[r2SCAN+rVV10] Ca4AgAsSe2 (I4/mmm), (001) surface: surface energy = 0.56 J/m²
[RPBE] Fe5AsTe3 (P4mm), (001) surface, slab: large: adsorption energy of H by RPBE = 0.38 eV, adsorption energy of CO by RPBE = -0.97 eV, adsorption energy of H less that of CO by RPBE = 1.35 eV
[r2SCAN+rVV10] AlBiO3 (R-3): density = 6.70 g/cm³, energy above competing phases = 63 meV/atom, cohesive energy = 5.26 eV/atom; vs measured: AlBiO3 (perovskite, R3c): density 8.201 g/cm³ (from unit-cell volume)
[DFT (r2SCAN)] TiSi15C16 (I-43m), (110)-oriented surface: adsorption energy of N2 by r2SCAN = -0.60 eV
[DFT (r2SCAN)] Sc3ZrGaSi2Te (Cmcm), (010) surface: surface energy = 0.09 J/m²
[DFT (r2SCAN)] InNi4Sc (F-43m), (110)-oriented surface, no spin: work function = 4.15 eV
[G₀W₀@r2SCAN] AlTlCs2F6 (Fm-3m): calculated band gap by G0W0 = 8.97 eV
[DFT (r2SCAN)] D024 Ni3Ti: formation energy = -0.47 eV per atom; vs measured: formation enthalpy -139.3 kJ/mol (hexagonal, 298 K)
[DFT (r2SCAN)] AlCsSb4 (Pnma), (101)-oriented surface: work function = 3.58 eV
[DFT-PBEsol] NbZrLiN3 (Cmcm), (010)-oriented surface: surface energy = 0.98 J/m²
[hybrid DFT (HSE06)] HgTiTeO6 (R3): calculated least direct gap = 3.11 eV
[DFT (r2SCAN)] Al4CdP4Se (R3m): formation energy = -0.72 eV per atom